[r²SCAN+rVV10] fluorinated Y2O3(111) surface of the bixbyite phase at a F coverage of 3.1 nm⁻², reaction Y* + 3 F* → Y vacancy + YF3(g) at a top Y atom (originally bonded to 3 O and 3 F), 1.94 nm² cell (remark: not checked against measurements): etch product desorption energy = 8.74 eV